Calculated properties

When Al2PN in P4/mmm is calculated with LDA (remark: doubtful: the cell and its end members may not have kept one structure), the energy of mixing from AlN and AlP in the Fm-3m structure is 630.1 meV/atom.